Calculated properties

| Formula | System | Method | Remark | Result |
|---|---|---|---|---|
| gaseous ZnHF | name: fluorohydridozinc | B2GP-PLYP-D3(BJ)//ωB97X-D3(BJ) | not checked against measurements | vertical ionization energy 12.61 eV; adiabatic ionization energy 12.11 eV; adiabatic electron affinity 0.01 eV; anion vertical detachment energy 1.01 eV |
| gaseous SiI(NMe2) | name: (dimethylamido)iodosilicon | ωB97M-V//ωB97X-D3(BJ) | not checked against measurements | vertical ionization energy 8.60 eV; adiabatic ionization energy 8.30 eV; vertical electron affinity 0.06 eV; adiabatic electron affinity 0.62 eV; anion vertical detachment energy 1.37 eV |
| gaseous ReO(OMe) | name: methoxooxorhenium | B2GP-PLYP-D3(BJ)//ωB97X-D3(BJ) | not checked against measurements | vertical ionization energy 8.10 eV; adiabatic ionization energy 8.00 eV; vertical electron affinity 1.41 eV; adiabatic electron affinity 1.64 eV; anion vertical detachment energy 1.83 eV |
| gaseous Ru(dmbd)(CO)3 | name: tricarbonyl(2,3-dimethylbutadiene)ruthenium | r²SCAN-D4//ωB97X-D3(BJ) | not checked against measurements | vertical ionization energy 8.09 eV; adiabatic ionization energy 7.47 eV; adiabatic electron affinity (the anion is rearranged) 0.54 eV; anion vertical detachment energy (the anion is rearranged) 2.14 eV |
| gaseous YBr | name: yttrium monobromide | ωB97M-V//ωB97X-D3(BJ) | not checked against measurements | vertical ionization energy 6.58 eV; adiabatic ionization energy 6.55 eV; vertical electron affinity 0.46 eV; adiabatic electron affinity 0.61 eV; anion vertical detachment energy 0.69 eV |
| gaseous InCl(OH)2 | name: chlorodihydroxoindium | PBE0-D3(BJ)//ωB97X-D3(BJ) | not checked against measurements | vertical ionization energy 11.05 eV; adiabatic ionization energy 10.34 eV; vertical electron affinity 0.72 eV; adiabatic electron affinity 1.72 eV; anion vertical detachment energy 2.87 eV |
| gaseous InHF2 | name: difluorohydridoindium | PBE0-D3(BJ)//ωB97X-D3(BJ) | not checked against measurements | vertical ionization energy 12.36 eV; adiabatic ionization energy (the cation is rearranged) 8.79 eV; vertical electron affinity 0.32 eV; adiabatic electron affinity 1.54 eV; anion vertical detachment energy 2.56 eV |
| gaseous SiMe2Cl | name: chlorodimethylsilicon | PBE0-D3(BJ)//ωB97X-D3(BJ) | not checked against measurements | vertical ionization energy 7.89 eV; adiabatic ionization energy 6.76 eV; vertical electron affinity 0.64 eV; anion vertical detachment energy 2.04 eV |
| gaseous Rh(C5Me5)(CO)2 | name: dicarbonyl(pentamethylcyclopentadienyl)rhodium | PBE0-D3(BJ)//ωB97X-D3(BJ) | not checked against measurements | vertical ionization energy 6.74 eV; adiabatic ionization energy 6.56 eV; adiabatic electron affinity 0.38 eV; anion vertical detachment energy 1.11 eV |
| gaseous GeCl2(OMe) | name: dichloro(methoxo)germanium | PBE0-D3(BJ)//ωB97X-D3(BJ) | not checked against measurements | vertical ionization energy 9.14 eV; adiabatic ionization energy 8.06 eV; vertical electron affinity 2.36 eV; adiabatic electron affinity 3.41 eV; anion vertical detachment energy 4.18 eV |
| gaseous HfH2Cl | name: chlorodihydridohafnium | CCSD(T)//ωB97X-D3(BJ) | not checked against measurements | vertical ionization energy 7.87 eV; adiabatic ionization energy 7.41 eV; vertical electron affinity 0.85 eV; adiabatic electron affinity 0.89 eV; anion vertical detachment energy 1.19 eV |
| gaseous ZnMe(tBu) | name: (tert-butyl)(methyl)zinc | PBE0-D3(BJ)//ωB97X-D3(BJ) | - | vertical ionization energy 8.16 eV |
| gaseous WF5(OtBu) | name: (tert-butoxo)pentafluorotungsten | B2GP-PLYP-D3(BJ)//ωB97X-D3(BJ) | not checked against measurements | vertical ionization energy 11.85 eV; vertical electron affinity 1.61 eV; adiabatic electron affinity 2.20 eV; anion vertical detachment energy 2.73 eV |
| gaseous PH(OMe) | name: hydrido(methoxo)phosphorus | PBE0-D3(BJ)//ωB97X-D3(BJ) | not checked against measurements | vertical ionization energy 8.27 eV; adiabatic ionization energy 8.01 eV; vertical electron affinity 0.42 eV; adiabatic electron affinity 0.74 eV; anion vertical detachment energy 0.97 eV |
| gaseous W(SiMe3)F5 | name: pentafluoro(trimethylsilyl)tungsten | r²SCAN-D4//ωB97X-D3(BJ) | not checked against measurements | vertical ionization energy 9.33 eV; adiabatic ionization energy (the cation is rearranged) 6.98 eV; vertical electron affinity 1.69 eV; adiabatic electron affinity 2.39 eV; anion vertical detachment energy 3.00 eV |
| gaseous YCl2(SH) | name: dichloro(sulfanyl)yttrium | ωB97M-V//ωB97X-D3(BJ) | not checked against measurements | vertical ionization energy 10.05 eV; adiabatic ionization energy 9.38 eV; vertical electron affinity 1.21 eV; adiabatic electron affinity 1.35 eV; anion vertical detachment energy 1.49 eV |
| gaseous Si(nPr) | name: propylsilicon | r²SCAN-D4//ωB97X-D3(BJ) | not checked against measurements | vertical ionization energy 7.11 eV; adiabatic ionization energy 6.71 eV; vertical electron affinity 0.97 eV; anion vertical detachment energy 1.12 eV |
| gaseous CuCp(NMe3) | name: (cyclopentadienyl)(trimethylamine)copper | PBE0-D3(BJ)//ωB97X-D3(BJ) | not checked against measurements; the double hybrid and the other functionals disagree | vertical ionization energy 6.59 eV |
| gaseous SOCl | name: chlorooxosulfur | ωB97M-V//ωB97X-D3(BJ) | not checked against measurements | vertical ionization energy 9.72 eV; adiabatic ionization energy 9.50 eV; vertical electron affinity 1.48 eV |
| gaseous GeCl3(NEtMe) | name: trichloro(ethylmethylamino)germane | r²SCAN-D4//ωB97X-D3(BJ) | not checked against measurements | vertical ionization energy 8.70 eV; adiabatic electron affinity 1.52 eV; anion vertical detachment energy 3.08 eV |
| gaseous Cu(NMe2)2 | name: bis(dimethylamido)copper | r²SCAN-D4//ωB97X-D3(BJ) | not checked against measurements; the double hybrid and the other functionals disagree | vertical ionization energy 6.56 eV; vertical electron affinity 0.81 eV; adiabatic electron affinity 1.08 eV |
| gaseous SiF(OEt) | name: ethoxofluorosilicon | CCSD(T)//ωB97X-D3(BJ) | not checked against measurements | vertical ionization energy 10.07 eV; adiabatic ionization energy 9.39 eV |
| gaseous AlMe2(dmp) | name: (3-dimethylaminopropyl)dimethylaluminium | B2GP-PLYP-D3(BJ)//ωB97X-D3(BJ) | not checked against measurements | vertical ionization energy 8.43 eV; adiabatic ionization energy 7.38 eV |
| gaseous Si(OH)4 | name: tetrahydroxysilane | r²SCAN-D4//ωB97X-D3(BJ) | not checked against measurements | vertical ionization energy 10.93 eV; adiabatic ionization energy 10.52 eV |